Calculated properties

| crystal | case | theory | remark | defect-induced gain in Bader electrons of the electrode | nearest-neighbor distance of the O atom, to Hf [Å] | Bader charge on O [e] |
|---|---|---|---|---|---|---|
| interstitial O in a stack of monoclinic HfO2(001) sandwiched between TiN(111) electrodes | interface 1, 7.2 Å between the defect and the outermost electrode plane, in m-phase HfO2, 6.3·10¹³ cm⁻² | HSE06 | one site in one model; the defect moves or rebonds away from this site | -0.41 | 2.06 | -1.37 |